With r²SCAN+rVV10 with HSE06 band edges, we obtain for α-In2Se3 monolayer (octahedral In down) supported on Bi(01-12) (remark: this method failed a lab check: a barrier's change between two contacts, against spectra) an n-type barrier height of -0.424 eV and a p-type barrier height of 1.96 eV.